First-principles data

Crystal, Space group, Method, Result
CoFe3O6, "P-1, no. 2", r2SCAN+U, calculated minimum direct energy gap 1.29 eV
zircon (ZrSiO4), -, diffusion Monte Carlo on cohesion (with LDA's fixed nodes), diffusion Monte Carlo cohesive energy 7.12 eV/atom